α-quartz SiO2 [P3221], C on O's site, charge -1, spin 1/2, about C1 symmetry, nucleus: O with 2 Si at 1.60 to 1.62 Å, 3.49 Å from the atom with the most spin by r2SCAN on HSE06 geometries (remark: in a test radical the isotropic part was over 25% off the all-electron value) → ¹⁷O isotropic hyperfine coupling constant -4.36 MHz, anisotropic ¹⁷O hyperfine coupling constant b (A∥ = a + 2b) -0.86 MHz
monoclinic HfO2, Cu_Hf, charge +1, spin 1, about C1 symmetry, nucleus: O with 1 Cu at 1.84 Å and 2 Hf at 2.32 to 2.41 Å, with the most spin by HSE06 (remark: a lower, rearranged state exists; the ground state is unsure) → ¹⁷O isotropic hyperfine coupling constant -31.9 MHz, anisotropic ¹⁷O hyperfine coupling constant b (A∥ = a + 2b) -63.4 MHz, e²qQ/h for ¹⁷O -12.5 MHz, EFG asymmetry parameter η 0.66, net unpaired spin inside the atomic Voronoi polyhedron 0.896 electrons, local s-channel spin population (PAW-sphere projection) 0.014 electrons